DFT results

According to r2SCAN meta-GGA, K2SbNbO6 [Pmm2, No. 25] has an E_f of -2.30 eV per atom.